Calculated properties

Q: What does r²SCAN+rVV10 give for amorphous Ge0.47Se0.53 (remark: a learned potential made the glass)?
A: The harmonic cV at 100 K is 0.229 J g⁻¹ K⁻¹, the harmonic cV at 150 K is 0.274 J g⁻¹ K⁻¹, the harmonic cV at 200 K is 0.295 J g⁻¹ K⁻¹, the harmonic cV at 250 K is 0.306 J g⁻¹ K⁻¹, the harmonic cV at 300 K is 0.312 J g⁻¹ K⁻¹ and the harmonic cV at 400 K is 0.319 J g⁻¹ K⁻¹.

Q: What does r²SCAN+rVV10 give for amorphous As7Se93 (remark: a learned potential made the glass)?
A: The harmonic cV at 500 K is 0.312 J g⁻¹ K⁻¹ and the harmonic cV at 600 K is 0.313 J g⁻¹ K⁻¹.